Calculated properties

Compound; Space group; System; Theory; Result
tantalum diboride; P6/mmm; Sb_i diffusion; DFT-r2SCAN; "transition-state antimony magnetic moment 0 μ_B; saddle-point relaxation volume 37.3 Å^3; d_min(Sb-B) at the TS 2.22 Å; d_min(Sb-Ta) at the TS 2.59 Å"
Ta2AlC; P63/mmc; Sb diffusing by the vacancy mechanism, on Al's site, paired with a vacancy of Al; DFT-r2SCAN; "transition-state antimony magnetic moment 0 μ_B; saddle-point relaxation volume 3.9 Å^3; d_min(Sb-Ta) at the TS 2.82 Å; d_min(Sb-Al) at the TS 2.92 Å"